{"compound": "SnCSi", "space_group": "P-3m1, trigonal", "method": "DFT (PBEsol)", "remark": "without LO-TO splitting", "top zone-centre optical mode [1/cm]": 737}
{"compound": "TiPt₄Al", "space_group": "Cmmm, orthorhombic", "method": "PBEsol+DMFT", "computed band gap [eV]": 0.0}
{"compound": "HfTi₂Ru₃Al₆", "space_group": "Imm2, orthorhombic", "method": "PET-OMat-S (machine-learned potential)", "mean atomic volume [Å³/atom]": 15}
{"compound": "Y₄Au₃Li", "space_group": "P4/mmm, tetragonal", "system": "+2.4% (001) biaxial strain", "method": "DFT-LDA", "computed band gap [eV]": 0.0}